Within r²SCAN+rVV10, the (012) surface of molybdomenite (PbSeO3) is found to have a surface formation energy of 0.40 J/m^2.
Within DFT-r2SCAN, the (21-30) surface of hexagonal TaSi2 is found to have a surface formation energy of 2.36 J/m^2.
The (331) surface of Be3ZnTe4 in P-43m was studied in DFT-r2SCAN, where its surface formation energy equals 0.53 J/m^2.
The (331) surface of V3Co4Be7Si in Fm-3m was studied in DFT-r2SCAN, where its surface formation energy equals 2.97 J/m^2.